{"compound": "Mn2CaGe2", "space_group": "#139", "method": "r2SCAN", "shear modulus [GPa]": 48, "Young's modulus [GPa]": 116}
{"compound": "Rh4Ru5", "space_group": "#139", "method": "PBEsol", "shear modulus [GPa]": 205, "Young's modulus [GPa]": 508}
{"compound": "Nb4Co2Te13", "space_group": "#12", "method": "r²SCAN+rVV10", "shear modulus [GPa]": 16, "Young's modulus [GPa]": 42}
{"compound": "Fe2U3Si7", "space_group": "#65", "method": "r2SCAN", "shear modulus [GPa]": 86, "Young's modulus [GPa]": 212}
{"compound": "CrSnO2", "space_group": "R-3m", "method": "r2SCAN", "shear modulus [GPa]": 66, "Young's modulus [GPa]": 173}
{"compound": "CuPd3Er4", "space_group": "#25", "method": "r2SCAN", "shear modulus [GPa]": 29, "Young's modulus [GPa]": 78}
{"compound": "In2Sr6O", "space_group": "#225", "method": "r2SCAN", "shear modulus [GPa]": 11, "Young's modulus [GPa]": 29}
{"compound": "Ti4Fe6O15", "space_group": "#2", "method": "r²SCAN+U", "shear modulus [GPa]": 71, "Young's modulus [GPa]": 189}